Simulation summary

DFT-r2SCAN run on an extra Cl atom in amorphous Ta50N32O18, mean over cells (remark: not checked against measurements; a cell of the glass isn't fully settled; a most stable site has a host atom moved to another place, and a lower one may have been missed; a learned potential made the glass) finished: zero-point vibrational energy correction to the dissolution energy at the most favourable site, with respect to Cl2 gas = 0.03 eV